Simulation summary

Pt4NiAg (space group P4/mmm), (110) surface, 5.8 Å film | EAM (force field) | surface energy γ 2.12 J/m²
AuCu2Zn intermetallic (space group I4/mmm), (100) surface, 7.5 Å film | PBEsol+D3 (remark: doubtful: it includes the strain energy of another functional's geometry) | surface energy γ 2.11 J/m²
LaYGa2 intermetallic (space group P4/mmm), (110) surface, 10.2 Å film | optB88-vdW (remark: doubtful: it includes the strain energy of another functional's geometry) | surface energy γ 1.06 J/m²
SnS (space group P212121), (010) surface, 14.8 Å film | hybrid DFT (HSE06) | surface energy γ 0.26 J/m²
Mg3V2O8 (magnesium vanadium oxide) (space group R-3m), (0001) surface, 9.1 Å film | SevenNet-0 (machine-learned potential) | surface energy γ 1.45 J/m²
V2MoRu3 intermetallic (space group P4/mmm), (101) surface, 11.1 Å film | SOGGA (remark: doubtful: it includes the strain energy of another functional's geometry) | surface energy γ 3.02 J/m²
CaY2O2 (space group I4/mmm), (100) surface, 5.8 Å film | r2SCAN+D3(BJ) | surface energy γ 0.91 J/m²
BaSn2O3 (barium tin oxide) (space group C2/c), (110) surface, 15.0 Å film | hybrid DFT (HSE06) | surface energy γ 0.39 J/m²
FeBi2F8 (iron bismuth fluoride) (space group C2/m), (010) surface, 11.0 Å film | DFT (PBEsol) | surface energy γ 0.37 J/m²
TiRhCu intermetallic (space group I4mm), (110) surface, 11.1 Å film | DFT (PBEsol) | surface energy γ 2.02 J/m²
ScZrAl (space group I4mm), (110) surface, 11.1 Å film | hybrid DFT (HSE06) (remark: doubtful: it includes the strain energy of another functional's geometry) | surface energy γ 1.57 J/m²
zircon-type EuCrO4, (110) surface, 10.3 Å film | MACE-MPA-0 (machine-learned potential) | surface energy γ 0.63 J/m²
TaMo6 (space group R-3), (11-20) surface, 5.9 Å film | WC (remark: doubtful: it includes the strain energy of another functional's geometry) | surface energy γ 3.53 J/m²
Ag3Cu2Al2 intermetallic (space group R3m), (11-20) surface, 4.2 Å film | EAM (force field) | surface energy γ 1.29 J/m²
V4Mo5 intermetallic (space group C2/m), (110) surface, 3.7 Å film | hybrid DFT (HSE06) (remark: doubtful: it includes the strain energy of another functional's geometry) | surface energy γ 3.18 J/m²
CaPdAgSi2 (calcium palladium silver silicide) (space group I-4m2), (100) surface, 4.2 Å film | DFT (LDA) (remark: doubtful: it includes the strain energy of another functional's geometry) | surface energy γ 1.33 J/m²
Li2NiIn intermetallic (space group F-43m), (110) surface, 4.3 Å film | DFT (r2SCAN) | surface energy γ 0.84 J/m²
MgZnO2 (magnesium zinc oxide) (space group Pmmn), (100) surface, 7.5 Å film | DFT (LDA) (remark: doubtful: it includes the strain energy of another functional's geometry) | surface energy γ 2.45 J/m²
Zr2Ni2GaSb (space group I-42d), (110) surface, 6.3 Å film | DFT (r2SCAN) | surface energy γ 1.96 J/m²
NaPSe3 (space group C2/m), (010) surface, 7.7 Å film | DFT (PBEsol) | surface energy γ 0.20 J/m²
Ca2Pd2Cu intermetallic (space group Fdd2), (100) surface, 7.2 Å film | hybrid DFT (HSE06) (remark: doubtful: it includes the strain energy of another functional's geometry) | surface energy γ 1.00 J/m²
Sc4Co2Cu intermetallic (space group R-3m), (0001) surface, 21.1 Å film | optB86b-vdW (remark: doubtful: it includes the strain energy of another functional's geometry) | surface energy γ 1.24 J/m²
MnCoGe (space group P-62m), (10-10) surface, 15.8 Å film | DFT (r2SCAN) | surface energy γ 1.61 J/m²
CoPdGe2Si2 (space group R3m), (11-20) surface, 4.0 Å film | r2SCAN+rVV10 | surface energy γ 1.31 J/m²